{"compound": "clean Cu(111)", "system": "surface Cu atom (bonded to 9 Cu, and to O of the adsorbate; 0.1 Å above the adsorbate-free surface's top heavy atom) beside intact adsorbed ethylene glycol, coverage 1.14 per nm²", "method": "RPBE ΔSCF on r²SCAN+rVV10 geometries", "Cu 2p3/2 core-electron binding energy (CEBE) from E_F on a scale anchored to one measured line [eV]": 932.42, "Cu 2p3/2 chemical shift referenced to the substrate's own Cu 2p3/2 line [eV]": -0.39}